compound, system, functional, remark, result
Ni_Co defect 4.3 Å beneath the Co/Si-terminated (100) surface of CoSi, -, r²SCAN+rVV10 on rescaled rev-vdW-DF2 geometries, the same calculation in rev-vdW-DF2 missed its lab check on pure metals; the slab may have a lower magnetic state; the clean slab may be magnetic, "substitution energy (Ni taken from ferromagnetic solid Ni, Co returned to ferromagnetic solid Co) -0.10 eV"
As in place of one Si atom 4.5 Å below the Mo/Si-terminated tetragonal MoSi2(110) surface, -, RPBE on rescaled rev-vdW-DF2 geometries, the same calculation in rev-vdW-DF2 missed its lab check on pure metals, "ΔE_sub (As from AsH3(g) − 3/2 H2(g), Si to Si(s)) 0.51 eV"
Al in place of one Ru atom 2.1 Å below the Al/Ru-terminated RuAl(110) surface, -, r²SCAN+rVV10 on rescaled rev-vdW-DF2 geometries, the same calculation in rev-vdW-DF2 missed its lab check on pure metals; the slab may have a lower magnetic state, "substitutional formation energy E_form (Al supplied by solid aluminum, Ru removed to solid ruthenium) -0.35 eV; energy change on moving the impurity to this site from an equivalent site 4.2 Å below the surface -0.54 eV"
C_Ni defect 5.0 Å beneath the Ni/Si-terminated (010) surface of NiSi, "axes b < a < c, C relaxes off the site", RPBE on rescaled rev-vdW-DF2 geometries, the same calculation in rev-vdW-DF2 missed its lab check on pure metals, "substitutional incorporation energy of C from CH4 gas, with 2 H2 released and the displaced Ni placed in ferromagnetic solid Ni 4.79 eV"